Simulation summary

a-Al0.57Si0.43OxNy (N/(N+O) = 0.49) | r2SCAN+rVV10 (remark: a learned potential made the glass) | Cahill-Pohl minimum thermal conductivity at 300 K: 1.5 W/m·K | high-temperature limit of the Cahill-Pohl minimum thermal conductivity: 2.1 W/m·K | longitudinal sound velocity: 8.81 km s⁻¹ | transverse speed of sound: 4.98 km s⁻¹
a-SnO2-Ga2O3-WO3 (20.1 mol% WO3 and 18.3 mol% Ga2O3, balance SnO2) | r2SCAN+rVV10 (remark: a learned potential made the glass) | Cahill-Pohl minimum thermal conductivity at 300 K: 0.94 W/m·K | high-temperature limit of the Cahill-Pohl minimum thermal conductivity: 1.1 W/m·K | longitudinal sound velocity: 5.00 km s⁻¹ | transverse speed of sound: 2.67 km s⁻¹
a-Si0.57Ba0.33Al0.1OxNy (N/(N+O) = 0.16) | r2SCAN+rVV10 (remark: a learned potential made the glass) | Cahill-Pohl minimum thermal conductivity at 300 K: 0.82 W/m·K | high-temperature limit of the Cahill-Pohl minimum thermal conductivity: 0.89 W/m·K | longitudinal sound velocity: 4.70 km s⁻¹ | transverse speed of sound: 2.63 km s⁻¹
a-ZnO-Al2O3 (25 mol% Al2O3, balance ZnO) | r2SCAN+rVV10 (remark: a learned potential made the glass) | Cahill-Pohl minimum thermal conductivity at 300 K: 1.1 W/m·K | high-temperature limit of the Cahill-Pohl minimum thermal conductivity: 1.3 W/m·K | longitudinal sound velocity: 6.05 km s⁻¹ | transverse speed of sound: 3.04 km s⁻¹
a-SnO2-ZnO-Al2O3 (34.2 mol% ZnO and 3.6 mol% Al2O3, balance SnO2) | r2SCAN+rVV10 (remark: a learned potential made the glass) | Cahill-Pohl minimum thermal conductivity at 300 K: 0.99 W/m·K | high-temperature limit of the Cahill-Pohl minimum thermal conductivity: 1.1 W/m·K | longitudinal sound velocity: 5.35 km s⁻¹ | transverse speed of sound: 2.71 km s⁻¹
a-Ta2O5-ZrO2-HfO2-SiO2 (29.8 mol% HfO2, 19 mol% Ta2O5 and 14.3 mol% SiO2, balance ZrO2) | r2SCAN+rVV10 (remark: a learned potential made the glass) | Cahill-Pohl minimum thermal conductivity at 300 K: 0.84 W/m·K | high-temperature limit of the Cahill-Pohl minimum thermal conductivity: 0.92 W/m·K | longitudinal sound velocity: 4.46 km s⁻¹ | transverse speed of sound: 2.40 km s⁻¹
amorphous Zn46Ga35Sn19 oxide | r2SCAN+rVV10 (remark: a learned potential made the glass) | Cahill-Pohl minimum thermal conductivity at 300 K: 0.98 W/m·K | high-temperature limit of the Cahill-Pohl minimum thermal conductivity: 1.1 W/m·K | longitudinal sound velocity: 5.18 km s⁻¹ | transverse speed of sound: 2.64 km s⁻¹
a-Te82Se10Sb8 | r2SCAN+rVV10 (remark: a learned potential made the glass; its conductivities tend to be high) | Cahill-Pohl minimum thermal conductivity at 300 K: 0.23 W/m·K | high-temperature limit of the Cahill-Pohl minimum thermal conductivity: 0.23 W/m·K | longitudinal sound velocity: 2.16 km s⁻¹ | transverse speed of sound: 1.15 km s⁻¹
amorphous Ge6Sb6Te88 | r2SCAN+rVV10 (remark: a learned potential made the glass; its conductivities tend to be high) | Cahill-Pohl minimum thermal conductivity at 300 K: 0.23 W/m·K | high-temperature limit of the Cahill-Pohl minimum thermal conductivity: 0.23 W/m·K | longitudinal sound velocity: 2.20 km s⁻¹ | transverse speed of sound: 1.15 km s⁻¹
a-Hf0.68Ba0.19Al0.13OxNy (N/(N+O) = 0.31) | r2SCAN+rVV10 (remark: a learned potential made the glass) | Cahill-Pohl minimum thermal conductivity at 300 K: 0.79 W/m·K | high-temperature limit of the Cahill-Pohl minimum thermal conductivity: 0.86 W/m·K | longitudinal sound velocity: 4.48 km s⁻¹ | transverse speed of sound: 2.35 km s⁻¹
amorphous Sb43Ge11Se25Te21 | r2SCAN+rVV10 (remark: a learned potential made the glass; its conductivities tend to be high) | Cahill-Pohl minimum thermal conductivity at 300 K: 0.27 W/m·K | high-temperature limit of the Cahill-Pohl minimum thermal conductivity: 0.28 W/m·K | longitudinal sound velocity: 2.40 km s⁻¹ | transverse speed of sound: 1.30 km s⁻¹
a-B0.36N0.27H0.21Si0.16 (mass density 2.786 g cm⁻³) | r2SCAN+rVV10 (remark: a learned potential made the glass; the glass is under strong stress) | Cahill-Pohl minimum thermal conductivity at 300 K: 1.9 W/m·K | high-temperature limit of the Cahill-Pohl minimum thermal conductivity: 3.6 W/m·K | longitudinal sound velocity: 11.4 km s⁻¹ | transverse speed of sound: 6.54 km s⁻¹
a-In2O3-SiO2-SnO2 (30.4 mol% SiO2 and 9.6 mol% SnO2, balance In2O3) | r2SCAN+rVV10 (remark: a learned potential made the glass) | Cahill-Pohl minimum thermal conductivity at 300 K: 0.92 W/m·K | high-temperature limit of the Cahill-Pohl minimum thermal conductivity: 1.0 W/m·K | longitudinal sound velocity: 4.99 km s⁻¹ | transverse speed of sound: 2.55 km s⁻¹
a-B0.42C0.41Si0.1H0.07 (mass density 2.721 g cm⁻³) | r2SCAN+rVV10 (remark: a learned potential made the glass; the glass is under strong stress) | Cahill-Pohl minimum thermal conductivity at 300 K: 1.9 W/m·K | high-temperature limit of the Cahill-Pohl minimum thermal conductivity: 3.9 W/m·K | longitudinal sound velocity: 12.5 km s⁻¹ | transverse speed of sound: 7.15 km s⁻¹
a-Te82Ge18 | r2SCAN+rVV10 (remark: a learned potential made the glass; its conductivities tend to be high) | Cahill-Pohl minimum thermal conductivity at 300 K: 0.23 W/m·K | high-temperature limit of the Cahill-Pohl minimum thermal conductivity: 0.24 W/m·K | longitudinal sound velocity: 2.19 km s⁻¹ | transverse speed of sound: 1.20 km s⁻¹
a-Si0.64Ge0.36O2 | r2SCAN+rVV10 (remark: a learned potential made the glass) | Cahill-Pohl minimum thermal conductivity at 300 K: 0.91 W/m·K | high-temperature limit of the Cahill-Pohl minimum thermal conductivity: 1.0 W/m·K | longitudinal sound velocity: 5.05 km s⁻¹ | transverse speed of sound: 3.05 km s⁻¹